Computed values

r2SCAN meta-GGA gives Pd₂InF₇ (space group C2/c) an enthalpy of formation of -1.9 eV per atom.

r²SCAN+U+rVV10 predicts that Cr₂Ge₃O₁₀ (space group Cm) has a computed E_g of 0.1 eV.

r²SCAN+DMFT at 600 K with J = 1.15 eV, paramagnetic gives cubic SrCoO₃ (j: 1.15, double counting: following, bands: r2scan, kelvin: 600) a gap in the paramagnetic DMFT spectral function of 0.0 eV, a largest long-time local moment (z component, paramagnetic DMFT) of 1.22 μB and a maximum DMFT instantaneous local moment √⟨m_z²⟩ of 1.79 μB.

r2SCAN meta-GGA predicts that Hf₂B (space group C2/m) has a crystal density of 12.67 g/cm³, a signed distance to the hull of all other phases (positive above) of 9 meV atom⁻¹, a cohesive energy of the solid of 6.83 eV per atom and a density of states at the Fermi energy of 0.38 per eV per atom.

r²SCAN+rVV10 gives CrSeI (space group P3̄m1) an atomic volume of 26 Å³ per atom.

r2SCAN meta-GGA predicts that Cu₂MgCdO₄ (space group C2/m) has a maximum local moment m_max of 0.63 μB, a saturation magnetic polarisation J_s of 0.00 T and a ferromagnetic stabilization energy relative to the lowest competing magnetic order of -13 meV per magnetic atom.

r2SCAN meta-GGA predicts that Cu2Be2O5 (space group Pm) has an enthalpy of formation of -1.5 eV per atom.

r2SCAN meta-GGA gives Ba3ZnTiN4 (space group P-1) (no spin) an atomic volume of 21 Å³ per atom.

r²SCAN+rVV10 predicts that HfSbPS6 (space group P21) has a crystal density of 3.86 g/cm³, a signed distance to the hull of all other phases (positive above) of 27 meV atom⁻¹ and a cohesive energy of the solid of 4.29 eV per atom.

r²SCAN+U predicts that Fe₂O₃ (space group C2/m) has a net magnetization after relaxing the spin orientations of 0.30 T and a m_net per magnetic atom (spins free to rotate) of 0.72 μB.

r²SCAN+U+rVV10 predicts that Bi₂NiHfO₆ (space group P1̄) has a total magnetic moment per atom of 0.0 Bohr magnetons per atom.

r²SCAN+rVV10 gives K₄FeTe₃ (space group P2₁3) a maximum local moment m_max of 3.28 μB, a saturation magnetic polarisation J_s of 0.00 T and a ferromagnetic stabilization energy relative to the lowest competing magnetic order of -2 meV per magnetic atom.

r2SCAN meta-GGA predicts that Ba₂Mn₂O₅ (space group I4₁/amd) has a crystal density of 5.27 g/cm³ and a cohesive energy of the solid of 5.22 eV per atom.

r²SCAN+rVV10 gives Zn₂CrS₄ (space group Fd3̄m) an enthalpy of formation of -0.6 eV per atom.

r2SCAN meta-GGA gives tetragonal MnCuAs (space group P4/nmm) an atomic volume of 15 Å³ per atom.

r2SCAN meta-GGA gives the (211̄) face of Pd₅Se (space group C2/m) a surface energy γ of 0.8 J/m^2.